{"formula": "intermetallic Pt2Au2Cu3", "sg": "P-1", "case": "In dopant on an Au site, 1 of 8 replaced", "xc": "DFT (LDA)", "near-Fermi-level density of states (DOS, window half-width ≈ 0.4 eV) [states/eV per atom]": 0.417}
{"formula": "YRh2Zn2", "sg": "P4/mbm", "case": "(100) surface, 18.0 Å film", "xc": "DFT-r2SCAN", "⟨dNN⟩ [angstrom]": 2.588, "film thickness t from the outermost nuclear positions [angstrom]": 16.55, "separation of the closest pair of atoms [angstrom]": 2.413}
{"formula": "intermetallic CoPt3", "sg": "R-3m", "case": "(11-20) face, 8.2-Å-thick slab", "xc": "SevenNet-0 (machine-learned potential)", "γ_surf [J m⁻²]": 1.76}
{"formula": "Sc2Ge2Se5", "sg": "Cm", "xc": "DFT-r2SCAN", "remark": "doubtful", "electron effective mass [m0]": 0.95}
{"formula": "barium titanium oxide BaTiO3", "sg": "C2/c", "case": "(001) face, 11.9-Å-thick slab", "measured": "BaTiO3 (phase not stated): electron affinity = 3.82 eV (conduction band minimum relative to vacuum)", "xc": "DFT-HSE06", "CBM depth below vacuum [eV]": 1.14}
{"formula": "lithium neptunium oxide Li3NpO4", "sg": "Fmmm", "xc": "SCAN+rVV10", "maximum site-projected spin moment [Bohr magnetons]": 2.106}
{"formula": "PtSiSb", "sg": "Pbca", "case": "neutral Sb-on-Pt antisite defect, 24-atom supercell", "xc": "DFT-r2SCAN", "average nearest-neighbor outward relaxation at the defect site [angstrom]": 0.203, "greatest distance moved by any host atom [angstrom]": 0.301}
{"formula": "intermetallic Ba2Zn3In4Sn", "sg": "P-4m2", "case": "neutral vacant In site (site 1 of 3), 30-atom supercell", "xc": "DFT-HSE06", "near-Fermi-level density of states (DOS, window half-width ≈ 0.4 eV) [states/eV per atom]": 0.329}
{"formula": "intermetallic FeCoPt6", "sg": "Fm-3m", "xc": "r2SCAN+rVV10", "net magnetization [μB per atom]": 0.93}
{"formula": "TaRuGe", "sg": "P-6m2", "xc": "DFT-r2SCAN", "lattice parameter a [angstrom]": 4.270, "c-axis length [angstrom]": 2.905}
{"formula": "AgH2SO5", "sg": "P-1", "xc": "SCAN+rVV10", "remark": "doubtful: the cells may be in different spin or electronic states, so their differences needn't come from the stated change", "calculated largest energy gap near the Fermi level [eV]": 3.786}
{"formula": "intermetallic Ti6Fe2Co3Ir", "sg": "I4mm", "xc": "r2SCAN+rVV10", "remark": "doubtful", "net magnetization [μB per atom]": 0.29}
{"formula": "hafnium tin platinum sulfide HfSn2Pt2S10", "sg": "P3m1", "case": "Sb dopant on a Sn site (site 1 of 2), 1 of 6 replaced", "xc": "r2SCAN+rVV10", "lattice parameter a [angstrom]": 3.610, "c-axis length [angstrom]": 28.13, "⟨dNN⟩ (dopant site, 6-fold coordination) [angstrom]": 2.608, "relative change in volume per atom [%]": 0.392}
{"formula": "intermetallic Mg2Ga", "sg": "P63/mmc", "case": "(0001) face, 14.4-Å-thick slab", "xc": "r2SCAN+D4", "near-Fermi-level density of states (DOS, window half-width ≈ 0.2 eV) [states/eV per atom]": 0.368}
{"formula": "hafnium titanium tantalum germanide HfTiTa2Ge2", "sg": "I4mm", "xc": "DFT-PBEsol", "C33 [GPa]": 329.5, "C44 [GPa]": 66.30, "Poisson's ratio (Hill)": 0.348}
{"formula": "Cd5SSe2Te2", "sg": "Cm", "xc": "r2SCAN+D4", "electron effective mass [m0]": 0.10}
{"formula": "L12 PdCu3", "sg": "Pm-3m", "case": "Au substituting for Pd, 1 in 8", "xc": "DFT-r2SCAN", "lattice parameter a [angstrom]": 3.679, "⟨dNN⟩ (dopant site, 12-fold coordination) [angstrom]": 2.623, "relative change in volume per atom [%]": 0.587}
{"formula": "rubidium sodium thallium fluoride Rb2NaTlF6", "sg": "Fm-3m", "case": "Pb dopant on a Tl site, 1 of 4 replaced", "xc": "MACE-MPA-0 (machine-learned potential)", "substitution energy [eV]": -0.73}
{"formula": "Tl2CO3", "sg": "C2/m", "case": "(001) face, 19.2-Å-thick slab", "xc": "r2SCAN+rVV10", "VBM depth below vacuum [eV]": 5.79}
{"formula": "HgAg2SiSe2Te2", "sg": "C2", "case": "neutral interstitial Cu, relative to the pure elements, supercell of 32 atoms", "xc": "vdW-DF-cx", "remark": "doubtful: it includes the strain energy of another functional's geometry", "defect formation enthalpy ΔHf [eV]": 0.82}
{"formula": "intermetallic Ti4TaRu3Cu2", "sg": "R3m", "case": "(11-20) face, 4.3-Å-thick slab", "xc": "DFT-HSE06", "workfunction [eV]": 4.16}
{"formula": "ZrP2S6", "sg": "P42/m", "case": "Sn dopant on a P site, 1 of 8 replaced", "xc": "DFT-HSE06", "calculated largest energy gap near the Fermi level [eV]": 2.388, "calculated highest occupied to lowest unoccupied eigenvalue gap [eV]": 0.000}
{"formula": "NpSeO5", "sg": "P21/m", "case": "2D form, 1L", "xc": "HSE06+D3(BJ)", "CBM depth below vacuum [eV]": 4.72}
{"formula": "Zr2TaSe6", "sg": "R-3", "case": "sheet, 1 layer", "xc": "rVV10", "cleaving energy [J m⁻²]": 0.43}
{"formula": "Al8PtNiCo4Ru2", "sg": "I4/mmm", "xc": "DFT-PBEsol", "bulk elastic modulus [GPa]": 197}
{"formula": "intermetallic FeCo2Pt5Ni2", "sg": "P4/mmm", "case": "(110) face, 3.8-Å-thick slab", "xc": "DFT-r2SCAN", "near-Fermi-level density of states (DOS, window half-width ≈ 0.2 eV) [states/eV per atom]": 0.860, "near-EF spin polarization [%]": -62.06, "maximum site-projected spin moment [Bohr magnetons]": 3.473}
{"formula": "niobium chromium nitride Nb4CrN5", "sg": "I4/m", "case": "(100) face, 6.9-Å-thick slab", "xc": "DFT-PBEsol", "⟨dNN⟩ [angstrom]": 2.068, "film thickness t from the outermost nuclear positions [angstrom]": 6.230, "separation of the closest pair of atoms [angstrom]": 2.005}
{"formula": "intermetallic NiAl6", "sg": "R-3", "case": "(0001) face, 11.2-Å-thick slab", "xc": "DFT-HSE06", "remark": "doubtful", "near-Fermi-level density of states (DOS, window half-width ≈ 0.2 eV) [states/eV per atom]": 0.288}
{"formula": "vanadium oxide VO2", "sg": "P-1", "case": "(100) face, 9.2-Å-thick slab", "xc": "DFT-HSE06", "remark": "doubtful: it includes the strain energy of another functional's geometry", "γ_surf [J m⁻²]": 0.75}
{"formula": "sodium gold oxide NaAuO2", "sg": "Cmcm", "case": "(100) face, 3.6-Å-thick slab", "xc": "DFT-HSE06", "CBM depth below vacuum [eV]": 2.37}
{"formula": "intermetallic Co4Pd", "sg": "R-3m", "xc": "SevenNet-l3i5 (machine-learned potential)", "cell volume per atom [A^3/atom]": 12.0}
{"formula": "intermetallic Sr3Zn2Sn2", "sg": "Immm", "case": "(010) face, 12.0-Å-thick slab", "xc": "DFT-HSE06", "workfunction [eV]": 3.40}